Q: What does r2SCAN+rVV10 with HSE06 band edges give for a Mg(OH)2/WTeS heterobilayer?
A: The conduction-band offset (Mg(OH)2 minus WTeS) is 3.36 eV.

Q: What does r2SCAN+rVV10 give for TiSi2 (010) (Cmcm) with a hcp Er (10-10) overlayer?
A: The work of separation is 3.43 J/m^2, the shortest interatomic distance across the interface is 2.65 Å and the contact potential V_c is -1.76 eV.

Q: What does r2SCAN+rVV10 give for fcc Cu (100) with a tetragonal FePd (001) overlayer?
A: The work of separation is 3.14 J/m^2, the shortest interatomic distance across the interface is 2.36 Å and the contact potential V_c is -0.476 eV.

Q: What does r2SCAN+rVV10 give for F-43m CuBr(110) on Fd-3m Si(110), fit 3?
A: The work of separation is 1.24 J/m^2, the shortest interatomic distance across the interface is 2.22 Å and the interfacial dipole is -0.406 eV.

Task: estimate the a dielectric-dependent hybrid with spin–orbit coupling result for SrHf0.5Ti0.5O3/LaScO3 on SrHf0.5Ti0.5O3(001) (remark: this method failed a lab check: barrier for electrons).
Answer: conduction-band offset (LaScO3 minus SrHf0.5Ti0.5O3) 1.66 eV

Q: What does r2SCAN+rVV10 with HSE06 band edges give for α-SeO2 (100) with a trigonal MgAl2C2 (10-11) overlayer?
A: The valence-band offset (MgAl2C2 minus SeO2) is 3.37 eV and the conduction-band offset (MgAl2C2 minus SeO2) is 0.879 eV.

Task: estimate the r2SCAN+rVV10 result for stannite-type Cu2CdSnTe4 (001) with a B1 LiF (100) overlayer.
Answer: work of separation 0.233 J/m^2, shortest interatomic distance across the interface 2.72 Å and interfacial dipole -0.491 eV

Q: What does r2SCAN+rVV10 with HSE06 band edges give for orthorhombic RuSb2 (110) with an orthorhombic ThSe2 (100) overlayer?
A: The valence-band offset (ThSe2 minus RuSb2) is -0.387 eV and the conduction-band offset (ThSe2 minus RuSb2) is 0.142 eV.

Q: What does r2SCAN+rVV10 with HSE06 band edges give for monolayer WSSe (Se side down)/Ti (10-11) (remark: this method failed a lab check: a barrier's change between two contacts, against spectra)?
A: The electron Schottky barrier is 0.849 eV and the hole Schottky barrier is 1.08 eV.

Task: estimate the DFT (r2SCAN) result for CrPt deposited on amorphous SiO2 (remark: a learned potential made the glass).
Answer: effective metal work function 4.47 eV, work function Φ of the detached electrode 4.50 eV and W_sep (unrelaxed) 1.12 J/m^2

Task: estimate the r2SCAN+rVV10 result for trigonal Si3N4 (10-10) with a cubic LiBr (100) overlayer.
Answer: work of separation 1.11 J/m^2, shortest interatomic distance across the interface 1.90 Å and interfacial dipole -0.219 eV

Task: estimate the r2SCAN+rVV10 with HSE06 band edges result for P-4m2 AlInP2(100) [zincblende (110)] on Pnnm CaCl2(100).
Answer: valence-band offset (AlInP2 minus CaCl2) 3.38 eV and conduction-band offset (AlInP2 minus CaCl2) -1.48 eV

Q: What does r2SCAN+rVV10 give for monoclinic HfSe3 (001) with a tetragonal Ba3SiO5 (112) overlayer?
A: The work of separation is 0.362 J/m^2, the shortest interatomic distance across the interface is 3.29 Å and the interfacial dipole is -1.88 eV.

Q: What does derived from HSE06 and from an estimate of the branch point (r2SCAN) give for Ga4SnO8 (C2/m)?
A: The shifted BPE referenced to the bottom of the conduction band is -0.387 eV.

Q: What does r2SCAN+rVV10 with HSE06 band edges give for B1 CdO (100) with a monoclinic ZrO2 (11-1) overlayer?
A: The valence-band offset (ZrO2 minus CdO) is -0.358 eV and the conduction-band offset (ZrO2 minus CdO) is 3.97 eV.

Q: What does r2SCAN+rVV10 with HSE06 band edges give for tetragonal Bi2OS2 (001) with a tetragonal ZnSnAs2 (100) overlayer?
A: The valence-band offset (ZnSnAs2 minus Bi2OS2) is 1.18 eV and the conduction-band offset (ZnSnAs2 minus Bi2OS2) is 0.886 eV.

Q: What does DFT (r2SCAN) give for Zr2N (P42/mnm)?
A: The G-modulus is 77 GPa and the Young's modulus (Y) is 202 GPa.

Q: What does r2SCAN+rVV10 with HSE06 band edges give for monolayer WSe2 on Pd(111) (remark: this method failed a lab check: a barrier's change between two contacts, against spectra)?
A: The electron Schottky barrier is 1.13 eV and the hole Schottky barrier is 0.622 eV.

Task: estimate the r2SCAN+rVV10 result for tetragonal CuAl2 (110) with a B1 ErAs (100) overlayer.
Answer: work of separation 1.50 J/m^2, shortest interatomic distance across the interface 2.42 Å and contact potential V_c -0.350 eV

Q: What does r2SCAN+rVV10 with HSE06 band edges give for F-43m ErAuSn(110) on Fm-3m NaBr(110), fit 2 (remark: 4f levels left out)?
A: The valence-band offset (ErAuSn minus NaBr) is 4.02 eV and the conduction-band offset (ErAuSn minus NaBr) is -1.29 eV.

Q: What does r2SCAN+rVV10 with HSE06 band edges give for Pnma SnSe(100) on P63mc CdS(10-10)?
A: The valence-band offset (SnSe minus CdS) is 1.27 eV and the conduction-band offset (SnSe minus CdS) is 0.0588 eV.

Q: What does r2SCAN+rVV10 with HSE06 band edges give for P-6m2 WN(0001) on Pnma GdGaO3(100) (remark: this method failed a lab check: a barrier's change between two metals on one substrate; 4f levels left out)?
A: The electron Schottky barrier is 1.90 eV and the hole Schottky barrier is 3.92 eV.

Q: What does r2SCAN+rVV10 give for tetragonal Ba2SnO4 (001) with a cubic IrP3 (100) overlayer?
A: The work of separation is 1.15 J/m^2, the shortest interatomic distance across the interface is 1.67 Å and the interfacial dipole is 3.90 eV.

Task: estimate the r2SCAN+rVV10 result for orthorhombic HfSi (210) with a body-centered cubic Na (110) overlayer.
Answer: work of separation 0.984 J/m^2, shortest interatomic distance across the interface 2.83 Å and contact potential V_c -1.26 eV